Computed values

r2SCAN meta-GGA gives tetragonal strontium silver oxide (SrAg2O4) (space group #88) (species: CO2) an energy liberated on incorporation of CO2 of 1.28 eV per molecule and a relative mass taken up as CO2 in the first step of 12.0 %.